formula	space group	case	functional	remark	result
FeB (iron monoboride)	Cmcm	Co_Fe defect, 1 in 12	r2SCAN	-	a-axis length 2.903 Å; b-axis lattice constant 7.575 Å; lattice constant c 2.925 Å; ⟨d_NN⟩ (dopant site, 7-fold coordination) 2.133 Å; relative change in mean atomic volume -0.224 %
ordered Mg₃Si₀.₅Ge₁.₅	Amm2	-	LDA	doubtful: it includes the strain energy of another functional's geometry	enthalpy of mixing ΔH_mix from the P4/mbm end members Mg₃Si₂ and Mg₃Ge₂ 2.259 meV atom⁻¹
YbMnSb2	P4/nmm	neutral Mn vacancy, 32-atom cell	PBEsol	-	average outward movement of the atoms coordinating the defect site -0.035 Å; greatest distance moved by any host atom 0.224 Å
Sc₆Al₂O(111) surface	Fm-3m	20.2 Å film	PBEsol	-	electronic DOS in a window of about ±0.2 eV centered on the Fermi energy 1.073 states/eV per atom
HfPtNiIn(110) surface	F-43m	11.3 Å film	PBEsol	-	specific surface energy 1.56 J/m²
Ru₃CuAl₈	Immm	-	r2SCAN	-	theoretical band gap 0.00 eV
rock-salt scandium monosulfide	Fm-3m	Co_Sc defect, 1 in 16	PET-OMat-S (machine-learned potential)	-	ΔE_sub 2.19 eV
FeGeOSe	Pca21	-	HSE06	not the ground state; doubtful	average electron effective mass 1.79 m0